Task: estimate the r2SCAN result for Ni5RhSe8 in F-43m.
Answer: shear modulus 35.1 GPa, Young's modulus 93.9 GPa, Poisson ratio 0.34, density 6.83 g/cm³, hydrostatic bulk modulus 97.3 GPa and universal anisotropy index 0.00

Task: estimate the r2SCAN result for Ti3Ru in Immm.
Answer: shear modulus 81.1 GPa, Young's modulus 207 GPa, Poisson ratio 0.28, density 6.48 g/cm³, hydrostatic bulk modulus 156 GPa and universal anisotropy index 0.16

Q: What does r2SCAN give for Ca2MgAsN in P4/mmm?
A: The shear modulus is 62.3 GPa, the Young's modulus is 146 GPa, the Poisson ratio is 0.17, the density is 3.35 g/cm³, the hydrostatic bulk modulus is 73.6 GPa and the universal anisotropy index is 0.11.

Task: estimate the r2SCAN result for TiPt6In in P4/mmm.
Answer: shear modulus 86.1 GPa, Young's modulus 230 GPa, Poisson ratio 0.34, density 17.7 g/cm³, hydrostatic bulk modulus 234 GPa and universal anisotropy index 0.27

Q: What does r2SCAN+rVV10 give for Nb2PdTe6 in C2/m?
A: The shear modulus is 16.9 GPa, the Young's modulus is 43.2 GPa, the Poisson ratio is 0.28, the density is 7.15 g/cm³, the hydrostatic bulk modulus is 29.3 GPa and the universal anisotropy index is 2.2.

Task: estimate the r2SCAN+U result for SrLaVO4 in I4mm.
Answer: shear modulus 84.2 GPa, Young's modulus 214 GPa, Poisson ratio 0.27, density 5.98 g/cm³, hydrostatic bulk modulus 153 GPa and universal anisotropy index 0.17

Q: What does r2SCAN give for LaCrSi in Pnma?
A: The shear modulus is 47.6 GPa, the Young's modulus is 116 GPa, the Poisson ratio is 0.22, the density is 5.51 g/cm³, the hydrostatic bulk modulus is 68.3 GPa and the universal anisotropy index is 0.41.

Q: What does r2SCAN give for Ba2Nd2Cu2Ti2O11 in P4/mmm?
A: The shear modulus is 83.6 GPa, the Young's modulus is 211 GPa, the Poisson ratio is 0.26, the density is 6.61 g/cm³, the hydrostatic bulk modulus is 142 GPa and the universal anisotropy index is 0.33.

Q: What does r2SCAN give for Ca2Au2In3Ga in Cm?
A: The shear modulus is 36.4 GPa, the Young's modulus is 92.1 GPa, the Poisson ratio is 0.27, the density is 8.15 g/cm³, the hydrostatic bulk modulus is 65.1 GPa and the universal anisotropy index is 0.43.

Task: estimate the r2SCAN result for Mg5Ru in C2/m.
Answer: shear modulus 35.4 GPa, Young's modulus 86.8 GPa, Poisson ratio 0.23, density 3.19 g/cm³, hydrostatic bulk modulus 51.0 GPa and universal anisotropy index 2.4

Q: What does r2SCAN+rVV10 give for MgIn5Se8 in F-43m?
A: The shear modulus is 13.7 GPa, the Young's modulus is 38.2 GPa, the Poisson ratio is 0.39, the density is 5.53 g/cm³, the hydrostatic bulk modulus is 58.1 GPa and the universal anisotropy index is 2.6.

Q: What does r2SCAN give for C49 HfSi2 in Cmcm?
A: The shear modulus is 102 GPa, the Young's modulus is 244 GPa, the Poisson ratio is 0.20, the density is 8.02 g/cm³, the hydrostatic bulk modulus is 132 GPa and the universal anisotropy index is 0.31.
Measurements on it find a density of 8.03 g/cm³ (theoretical density).